bare NiSi(010), in the setting Pnma, whose b is the shortest axis, surface Si atom (bonded to 4 Ni, and to O of the adsorbate; 0.1 Å above the adsorbate-free surface's top heavy atom) beside reacted NO (split into N (on Ni and Si) and O (on Si)), coverage 0.89 per nm² by r2SCAN+rVV10 (remark: the thin slab distorts; the surface is metastable, as it has a lower form; other products may be lower) → minimum Si–Ni bond length 2.27 Å, largest bond length d(Si–Ni) 2.34 Å, Si(surface)-O(adsorbate) bond distance 1.70 Å